Calculated properties

We ran HSE06 on r2SCAN geometries on an O atom (bonded to 2 Ga and 1 Zn; 2.67 Å from the defect) at interstitial H (charge -1; as a hydroxyl; nearest metals Zn at 2.4 Å, Zn at 2.5 Å, Zn at 2.8 Å, In at 2.9 Å and Ga at 2.9 Å) in non-crystalline In–Ga–Zn oxide with [In]:[Ga]:[Zn] = 1:3:2 (remark: such values missed their lab check; a learned potential made the glass; metals trap two of the electrons, and in HSE06 such forms are almost never as stable as charge +1) and found that its quadrupole coupling C_Q of ¹⁷O is 5.38 MHz.
We ran LAK on r2SCAN geometries on an O atom (neighbours Ga at 1.97 Å (which has 4 O), Zn at 2.03 Å (5 O), In at 2.09 Å (5 O), In at 2.33 Å (4 O); 2.39 Å from the defect) at an O vacancy (charge 0; the missing O was bonded to 1 In, 2 Ga and 1 Zn; nearest metals In at 1.6 Å, Zn at 2.0 Å, Ga at 2.3 Å, Ga at 2.5 Å and Ga at 2.8 Å) in InGaZnO4 in the amorphous phase (remark: such values missed their lab check; a learned potential made the glass; the sign means little, as η is near 1) and found that its quadrupole coupling C_Q of ¹⁷O is -1.75 MHz and its field-gradient asymmetry η is 0.91.
When an O atom (bonded to 2 Ga and 1 Zn; 3.29 Å from the defect) at an O vacancy (charge +2; the missing O was bonded to 2 Ga and 1 Zn; nearest metals Zn at 2.7 Å, Ga at 2.7 Å, Ga at 3.1 Å, Zn at 3.7 Å and Ga at 3.8 Å) in amorphous Ga-Zn oxide (Ga:Zn = 1:1) is calculated with LAK on r2SCAN geometries (remark: such values missed their lab check; a learned potential made the glass), the quadrupole coupling C_Q of ¹⁷O is 5.91 MHz.
When an O atom (bonded to 4 In; 3.84 Å from the defect) at an O vacancy holding one H (charge +1; as H on metal; the missing O was bonded to 4 In; nearest metals In at 2.2 Å, In at 2.3 Å, In at 2.5 Å, In at 2.7 Å and Zn at 2.9 Å) in amorphous indium zinc oxide with an atomic In:Zn ratio of 5:1 is calculated with LAK on r2SCAN geometries (remark: such values missed their lab check; a learned potential made the glass), the quadrupole coupling C_Q of ¹⁷O is 2.10 MHz.
We ran LAK on r2SCAN geometries on an O atom (bonded to 3 Ga; 3.80 Å from the defect) at interstitial H (charge +1; as a hydroxyl; nearest metals Ga at 2.4 Å, Ga at 2.5 Å, Ga at 2.7 Å, Ga at 3.1 Å and Ga at 3.3 Å) in Ga2O3 in the amorphous phase (remark: such values missed their lab check; a learned potential made the glass; includes a lasting rearrangement of the glass) and found that its quadrupole coupling C_Q of ¹⁷O is 5.46 MHz.
We ran LAK on r2SCAN geometries on an O atom (bonded to 3 In; to 4 In without the defect; 2.45 Å from the defect) at an O vacancy holding one H (charge +1; as H on metal; the missing O was bonded to 3 In; nearest metals In at 1.6 Å, In at 2.2 Å, In at 2.4 Å, In at 3.1 Å and In at 3.8 Å) in amorphous In2O3 (remark: such values missed their lab check; a learned potential made the glass; includes a lasting rearrangement of the glass) and found that its quadrupole coupling C_Q of ¹⁷O is 3.83 MHz.
We ran HSE06 on r2SCAN geometries on an O atom (bonded to 3 In and 1 Ga; 3.19 Å from the defect) at an O vacancy (charge 0; the missing O was bonded to 3 In; nearest metals In at 1.6 Å, In at 2.0 Å, In at 2.2 Å, Ga at 3.0 Å and Zn at 3.2 Å) in non-crystalline In–Ga–Zn oxide with [In]:[Ga]:[Zn] = 4:2:3 (remark: such values missed their lab check; a learned potential made the glass) and found that its quadrupole coupling C_Q of ¹⁷O is 3.40 MHz.
When an O atom (bonded to 2 Ga and 1 Zn at 1.87 to 1.90 Å) in amorphous gallium zinc oxide with an atomic Ga:Zn ratio of 2:1 (defect-free, quenched sample 2) is calculated with r2SCAN with semicore states (remark: such values missed their lab check; a learned potential made the glass), the quadrupole coupling C_Q of ¹⁷O is 4.96 MHz.